Simulation summary

1. SiHF + I⁻ channel of DEA to gaseous SiHFI: PBE0-D3(BJ)//ωB97X-D3(BJ) (remark: not checked against measurements) thermochemical onset at 0 K -0.82 eV
2. amorphous form of Ga2O3, O atom (neighbours Ga at 1.89 Å (which has 5 O), Ga at 1.89 Å (3 O), Ga at 1.92 Å (6 O); 2.79 Å from the defect) at interstitial H (charge -1; as H on metal; nearest metals Ga at 1.6 Å, Ga at 2.4 Å, Ga at 2.6 Å, Ga at 2.9 Å and Ga at 2.9 Å): r2SCAN ΔSCF (remark: not checked against measurements; a learned potential made the glass; the structure isn't a minimum in HSE06; usually not the lowest form at this charge; without the cell's charged background, about 0.2 eV higher per unit of positive charge) O 1s core-level binding energy shift relative to the O average in the defect-free film -0.45 eV
3. gaseous SnF2Cl2, name: dichlorodifluorotin: r2SCAN-D4//ωB97X-D3(BJ) (remark: not checked against measurements) vertical IP 12.11 eV, adiabatic ionization energy (AIE) 11.67 eV, VEA 1.34 eV, electron affinity (adiabatic) 2.67 eV, vertical detachment energy of the anion 3.81 eV
4. NH2/m-HfO2(-111) adsorption system, fluorinated surface with 18.3 fluorine atoms/nm², molecularly adsorbed at 0.76 per nm²: HSE06-D3//r2SCAN+rVV10 (remark: not checked against measurements; the surface is metastable, as it has a lower form; a bond of the surface opens) binding energy to the surface (negative if bound) -1.14 eV
5. gaseous Ta(NMe2)⁻, quartet, anion of: (dimethylamido)tantalum: PBE0-D3(BJ)//ωB97X-D3(BJ) (remark: the doublet is spin-contaminated, so the true gap may differ much) E_elec(S = 1/2) − E_elec(S = 3/2) 0.53 eV
6. Si on Ta's site in amorphous Ru37Ta37N26, mean over sites: r²SCAN (remark: not checked against measurements; a learned potential made the glass; some hops differ from the host atom's; only 2 sites gave a value; sites were chosen for an easy hop of the host's atom) binding energy to a neighboring Ta vacancy (positive = attractive) 0.41 eV, activation energy of the vacancy hop relative to that of Ta itself (difference in barriers minus vacancy binding) -1.15 eV
7. wurtzite GaN in P63mc, P on N's site, charge +1, spin 1/2, about C1 symmetry, nucleus: Ga with 3 N at 1.90 to 1.92 Å and 1 P at 2.29 Å, 2.29 Å from the atom with the most spin: HSE06 (remark: the isotropic part lacks core polarization) gallium-69 contact hyperfine constant -129 MHz, Ga-69 dipolar hyperfine constant A_dip (A∥ = A_iso + 2A_dip) 29.3 MHz
8. amorphous Si3N4 with 4.3 NH2 and 4.3 NH per nm², reaction Mo(CO)6 → Mo(CO)5* + CO at a full inhibitor layer of acetylacetone (enol) (bound by Hacac + NH2* → C5H7O2* + NH3; 3.4 per nm²), less one molecule per cell,, 1.16 nm² cell: optB88-vdW//r2SCAN+rVV10 (remark: not checked against measurements; from a constrained structure, not a true saddle; its edge-sharing tetrahedra may be unusually reactive; one patch of a glass that a learned potential made; the slab has a lower form) apparent activation energy relative to the separated reactants 1.10 eV, surface reaction barrier starting from the adsorbed state 1.98 eV, ETS(inhibited) − ETS(uninhibited), each at its best site 0.67 eV
9. an isolated pair of neutral Al and Zn atoms, lowest electronic state found, classical scattering by the repulsive part of the potential, by centre-of-mass energy: scalar-relativistic PBE0 (remark: not checked against measurements) transport cross-section σtr at E = 100 eV 2.94 Å², transport cross-section σtr at E = 300 eV 1.75 Å², transport cross-section σtr at E = 1000 eV 0.862 Å², transport cross-section σtr at E = 3000 eV 0.398 Å²
10. bare (010) surface of NiSi (space group Pnma, b < a and b < c), I atom (bonded to Si, and to Si of the surface) of intact adsorbed SiH2I2, adsorbed at an areal density of 0.89/nm²: RPBE ΔSCF on r2SCAN+rVV10 geometries (remark: its lab check passed, but had no case like this; the thin slab distorts; the surface is metastable, as it has a lower form; partly dissociated, with a bond stretched by over 18%; at best metastable, as a reacted form is lower) I 3d5/2 core-electron binding energy (CEBE) from EF on a scale anchored to one measured line 619.90 eV
11. reaction Ti(CH3CH(CH3)O)4(NH)* → Ti(CH3CH(CH3)O)4* + NH* on N/Ti-terminated TiN(100): RPBE//rev-vdW-DF2 (remark: the barrier may be too low, as DFT didn't follow the whole path) activation barrier relative to the adsorbed reactant 1.66 eV
12. AlBr2I adsorbed on Al-terminated Al3Ti(110): optB88-vdW//rev-vdW-DF2 (remark: the same calculation in rev-vdW-DF2 missed its lab check on binding energies) harmonic free energy of adsorption at 10 Pa and 200 °C -0.90 eV, harmonic free energy of adsorption at 10 Pa and 300 °C -0.63 eV, harmonic free energy of adsorption at 10 Pa and 400 °C -0.36 eV